First-principles data

PBEsol on r²SCAN+rVV10 geometries gives a vacuum-separated Hf$_{0.5}$Zr$_{0.5}$O$_2$ (112) slab containing 8 cation planes and constructed from the tetragonal structure (space group P42/nmc) (indexed with a = 3.6 Å, b = 3.6 Å, c = 5.2 Å, Hf and Zr on alternating planes, each surface with 3 added O in peroxide form per 37 Å²) (remark: not checked against measurements) a magnitude of the vacuum potential step across the slab of 0.16 eV.